Formula, Space group, Case, Theory, Remark, Result
Ca7ZnMn8Te8O48, P312, -, r2SCAN+U, -, density 4.87 g/cm³; energy above competing phases 6 meV/atom
Zn2ZrTiN4, P1, -, HSEsol, -, calculated band gap 2.59 eV
Ti2Co2Au2Al, I4/mmm, -, r2SCAN, -, calculated band gap 0.00 eV
Nb7Pd4Pt12Au4, Cm, "(0 0 1) slab, slab: large", "BEEF-vdW, on RPBE's structures", -, adsorption energy of H by BEEF-vdW -0.04 eV; adsorption energy of OH by BEEF-vdW 0.83 eV; adsorption energy of H less that of OH by BEEF-vdW -0.87 eV
NbS, I41md, (103) surface, r2SCAN, -, surface energy 1.22 J/m²
Sc2TaS6, C2/m, (0 0 1) slab, r2SCAN+D4, -, surface energy 0.14 J/m²
HfZrIr2Sb2, P-4m2, (1 0 1) slab, r2SCAN, may be polar, surface energy 1.81 J/m²
pyrite-type RhSe2, Pa-3, -, r2SCAN, -, shear modulus 56 GPa; Young's modulus 146 GPa